Computed values

(110) cleavage with Sn replacing Cu atoms at the fracture plane in copper (Cu) (space group Fm-3m) (1 Sn per 4 primitive in-plane unit cells (planar density 2.77 × 10¹⁴ cm⁻²), electrically neutral cell, fracture plane between layers initially 1.26 Å apart) was studied in r2SCAN, where its cleavage stress σ at an opening of 0.25 Å (unrelaxed) equals 13.9 GPa, its cleavage stress σ at an opening of 0.45 Å (unrelaxed) equals 17.8 GPa, its cleavage stress σ at an opening of 0.65 Å (unrelaxed) equals 18.7 GPa, its cleavage stress σ at an opening of 0.9 Å (unrelaxed) equals 17.2 GPa, its cleavage stress σ at an opening of 1.4 Å (unrelaxed) equals 12.3 GPa and its cleavage stress σ at an opening of 2.2 Å (unrelaxed) equals 5.38 GPa.

(111) cleavage with Ti replacing Al atoms at the fracture plane in aluminium (Al) (space group Fm-3m) (1 Ti per 4 primitive in-plane unit cells (planar density 3.63 × 10¹⁴ cm⁻²), electrically neutral cell, fracture plane between layers initially 2.30 Å apart) was studied in r2SCAN, where its cleavage stress σ at an opening of 2.2 Å (unrelaxed) equals 2.71 GPa.